First-principles data

a (0 2 3)-oriented TaMo5N9 surface (Cm, monoclinic) was studied in r2SCAN meta-GGA, where its surface energy equals 2.02 J/m2.
Within r2SCAN meta-GGA, Ca3Pt2 (R-3, rhombohedral) is found to have a density of 6.78 g/cm³, an energy above competing phases of -17 meV/atom, a cohesive energy of 4.43 eV/atom and a states at Fermi level of 0.38 per eV per atom.
Within r2SCAN meta-GGA, W3GaSi5 (C2, monoclinic) is found to have a mean energy of a set of vacancies of 1.44 eV.
NaSbTe2 (R-3m) was studied in r²SCAN+rVV10, where its density equals 5.33 g/cm³, its energy above competing phases equals -30 meV/atom and its cohesive energy equals 2.75 eV/atom. In the lab, NaSbTe2 (cubic, Fm-3m) shows a density of 5.24 g/cm³ (X-ray density, metastable, quenched).
BeMnHfO4 (Pnma, orthorhombic) was studied in r²SCAN+U, where its bulk modulus equals 141 GPa.
Within r²SCAN+rVV10, TcAs23Te24Se23Br (P1, triclinic) is found to have a largest atomic moment of 1.37 μB and a magnetisation of 0.02 T.
CoGa5O9 (C2/m, monoclinic) was studied in r2SCAN meta-GGA, where its volume equals 10.2 Å³/atom.
Cd3SF4 (R-3m, rhombohedral) was studied in r²SCAN+rVV10, where its net moment equals 0.00 μB/atom.
Within r²SCAN+U, with Pr³⁺ and U = 5 eV, LaPr2BiO4I4 (P4mm, tetragonal) (U: 5, valence: 3, element: Pr) is found to have a position of the highest filled 4f level by r2SCAN+U of -2.7 eV and a position of the lowest empty 4f level by r2SCAN+U of 3.1 eV.
Mn2Pd5Al (Pbam, orthorhombic) was studied in r2SCAN meta-GGA, where its volume equals 14.7 Å³/atom.
a (1 0 -2)-oriented Ba2VI6 surface (P2_1/c, monoclinic) was studied in r²SCAN+U+rVV10, where its ionization energy equals 5.65 eV.
BaZn(BO3)F (P-6, hexagonal) was studied in r2SCAN meta-GGA, where its shear modulus equals 32 GPa and its Young's modulus equals 86 GPa.
Within r2SCAN meta-GGA, the (11-24) surface of Mg3Mo4N8 (P63/mmc) is found to have a surface energy of 1.97 J/m2.
Within r²SCAN+U, nickel tellurite (P6_3, hexagonal) is found to have a net moment of 0.00 μB/atom.
WSbAsSe2 (Pca21) was studied in HSE06+D3, where its calculated least direct gap equals 1.23 eV, its calculated band gap with spin-orbit coupling equals 0.93 eV, its density equals 8.21 g/cm³ and its energy above competing phases equals 66 meV/atom.
An interstitial H atom (H_i) in chalcopyrite copper indium telluride was studied in the study of a defect (r²SCAN, against HSE06's band edges), where its defect's formation energy in mid-gap, under the growth that favours it equals 1.85 eV.